DFT results

TaW3Mo (Fmm2, #42) was studied in SOGGA, where its density of states within about 0.4 eV of the Fermi energy equals 0.461 states/eV per atom.